Calculated properties

Ga4Sn3Pb in I-42m; LAK (remark: doubtful); density of electronic states g(E) within roughly 0.2 eV on either side of the Fermi level: 0.448 states/eV per atom
VTiO₄ in Cmmm, -3% strain along the [010] axis, no transverse cell relaxation; PBE; density of electronic states g(E) within roughly 0.2 eV on either side of the Fermi level: 0.531 states/eV per atom; near-EF spin polarization: 99.76 %; largest local magnetic moment (spin contribution): 0.946 Bohr magnetons; uniaxial stress (+ tensile, − compressive): -14.53 GPa